Computed values

r²SCAN+rVV10 gives GeTe(111) (Fm3̄m) deposited on AgGaTe₂(101) (I4̄2d) a work of separation of 0.376 J/m², a shortest distance across of 2.57 Å and an interface dipole of -0.146 eV.
HSE06+SOC gives In₀.₇₅Ga₀.₂₅As₀.₅₆₂₅P₀.₄₃₇₅/In₀.₅₆₂₅Al₀.₁₈₇₅Ga₀.₂₅P, (001) orientation, at the in-plane lattice constant of InP an electron barrier from the first layer into the second of 0.539 eV, a hole barrier from the first layer into the second of 0.200 eV, a calculated first layer's gap of 0.894 eV and a calculated second layer's gap of 1.63 eV.
r²SCAN+rVV10 predicts that Pn-3m SiC2N4(110) on I-42d CuInS2(110) has a work of separation of 0.365 J/m², a shortest distance across of 2.12 Å and an interface dipole of -0.205 eV.
r²SCAN+rVV10 with HSE06 band edges predicts that the CuCl(100) (F4̄3m)/CdP₂(100) (Pna2₁) heterojunction has a valence offset (film less substrate) of 0.743 eV and a conduction offset (film less substrate) of 0.989 eV.